orthorhombic B₄NP₃ [#44] by r²SCAN+rVV10 -> enthalpy of formation -0.23 eV per atom
cubic barium hafnium tantalum oxide (Ba₂HfTaO₆) [#225], K-for-Ba substitution, 1 in 8 by r²SCAN+SOC -> substitutional energy 0.56 eV